{"compound": "Li3Cu2O4", "space_group": "C2/m", "method": "optB88-vdW", "DOS near E_F (about ±0.4 eV) [states/eV per atom]": 0.371, "max. atomic spin moment m_s [μ_B]": 0.000}
{"compound": "TiN (titanium nitride)", "method": "rSCAN", "DOS near E_F (about ±0.4 eV) [states/eV per atom]": 0.402}
{"compound": "InGaSn4P2", "space_group": "P-6m2", "method": "PBEsol", "DOS near E_F (about ±0.4 eV) [states/eV per atom]": 0.433}
{"compound": "Sr₃ZrTiRuO₉", "space_group": "P3m1, trigonal", "system": "lanthanum incorporated on the strontium sublattice (site 2 of 3), La doping level: 16.7%", "method": "PBE", "DOS near E_F (about ±0.4 eV) [states/eV per atom]": 0.214, "spin polarization around the Fermi energy [%]": -67.81, "total magnetization of the cell [μ_B]": 2.988, "max. atomic spin moment m_s [μ_B]": 1.120}
{"compound": "Ni3S4", "space_group": "I41/amd", "system": "Co substituting for Ni (6-fold site), 1 in 12", "method": "PBEsol", "DOS near E_F (about ±0.4 eV) [states/eV per atom]": 0.555}
{"compound": "D022 VNi3", "space_group": "I4/mmm", "system": "neutral H interstitial, 36-atom cell", "method": "r²SCAN", "DOS near E_F (about ±0.4 eV) [states/eV per atom]": 0.720}
{"compound": "In2Sb2SeTe5", "space_group": "Cm", "method": "PBE+D3(BJ)", "remark": "doubtful", "DOS near E_F (about ±0.4 eV) [states/eV per atom]": 0.271}
{"compound": "Sn2Si3C4Ge", "space_group": "Cm", "system": "neutral Ge-on-Si antisite (next to 2 C), 30-atom cell", "method": "PBE", "DOS near E_F (about ±0.4 eV) [states/eV per atom]": 0.096}
{"compound": "Hf2Zr2C3N", "space_group": "R-3m", "system": "neutral C vacancy (next to 3 Hf and 3 Zr), 32-atom cell", "method": "r²SCAN", "DOS near E_F (about ±0.4 eV) [states/eV per atom]": 0.197}
{"compound": "BaMg2Zn2Si3", "space_group": "P-4m2", "system": "La substituting for Ba, 1 in 4", "method": "r²SCAN", "DOS near E_F (about ±0.4 eV) [states/eV per atom]": 0.139}
{"compound": "Cu-Au compound CuAu₇", "space_group": "Fm3̄m, cubic", "system": "manganese incorporated on the copper sublattice, 1/4 substitution", "method": "PBE", "DOS near E_F (about ±0.4 eV) [states/eV per atom]": 0.330, "spin polarization around the Fermi energy [%]": -8.09, "total magnetization of the cell [μ_B]": 4.694, "max. atomic spin moment m_s [μ_B]": 4.241}
{"compound": "Sr₄Sb₄Bi₃P", "space_group": "I4mm, tetragonal", "method": "LAK", "DOS near E_F (about ±0.4 eV) [states/eV per atom]": 0.309}
{"compound": "AcN (actinium nitride)", "space_group": "P6₃mc, hexagonal", "system": "oxygen incorporated on the nitrogen sublattice, 1/24 substitution", "method": "PBEsol", "remark": "doubtful", "DOS near E_F (about ±0.4 eV) [states/eV per atom]": 0.052}
{"compound": "bismuth ruthenium oxide (BiRuO₃)", "space_group": "R3c, rhombohedral", "system": "tin incorporated on the bismuth sublattice, 1/6 substitution", "method": "revTPSS", "remark": "doubtful", "DOS near E_F (about ±0.4 eV) [states/eV per atom]": 0.566}
{"compound": "cobalt copper silicide (CoCuSi₄)", "space_group": "R3̄m, rhombohedral", "system": "palladium incorporated on the copper sublattice, 1/4 substitution", "method": "vdW-DF-C09", "DOS near E_F (about ±0.4 eV) [states/eV per atom]": 0.288}
{"compound": "zirconium titanium nitride (ZrTi₂N₃)", "space_group": "I4/mmm, tetragonal", "system": "neutral nitrogen monovacancy (next to 2 Ti and 4 Zr), 30-atom supercell", "method": "PBE", "DOS near E_F (about ±0.4 eV) [states/eV per atom]": 0.428}
{"compound": "TaW₃Se₄Te₄", "space_group": "P3m1, trigonal", "system": "antimony incorporated on the tellurium sublattice (site 2 of 4), 1/12 substitution", "method": "r²SCAN", "DOS near E_F (about ±0.4 eV) [states/eV per atom]": 0.376}
{"compound": "MgLa6In", "space_group": "P1", "method": "PW91", "DOS near E_F (about ±0.4 eV) [states/eV per atom]": 1.318}
{"compound": "HfNbC2", "space_group": "P4/mmm", "method": "r²SCAN", "DOS near E_F (about ±0.4 eV) [states/eV per atom]": 0.260}
{"compound": "Ag (silver)", "system": "substitutional iron dopant, 1/27 substitution", "method": "PBE", "remark": "doubtful", "DOS near E_F (about ±0.4 eV) [states/eV per atom]": 0.390}
{"compound": "delta′-niobium nitride", "space_group": "P6₃/mmc, hexagonal", "method": "PW91", "DOS near E_F (about ±0.4 eV) [states/eV per atom]": 0.213}
{"compound": "ThCr2Si2-type KNi₂Se₂", "system": "neutral potassium monovacancy, 25-atom supercell", "method": "PBE", "DOS near E_F (about ±0.4 eV) [states/eV per atom]": 1.153}
{"compound": "zirconium niobium nitride (ZrNbN₂)", "space_group": "P3m1, trigonal", "system": "neutral zirconium on the niobium site, 36-atom supercell", "method": "PBEsol", "DOS near E_F (about ±0.4 eV) [states/eV per atom]": 0.366}
{"compound": "iron nickel boride (FeNiB)", "space_group": "Amm2, orthorhombic", "method": "PBE", "DOS near E_F (about ±0.4 eV) [states/eV per atom]": 0.815, "spin polarization around the Fermi energy [%]": -31.99, "max. atomic spin moment m_s [μ_B]": 1.931}